Computed values

When Ta on Hf's site in monoclinic HfO2 (P21/c) (charge 0, spin 1/2, about C1 symmetry, nucleus: Hf with 7 O at 2.04 to 2.24 Å, 3.42 Å from the atom with the most spin) is calculated with HSE06 (remark: hardly checked against measurements for such a metal; the isotropic part lacks core polarization), the A_iso(¹⁷⁷Hf) is 23.1 MHz and the axial hyperfine constant b of hafnium-177 with A∥ = a + 2b is -0.43 MHz.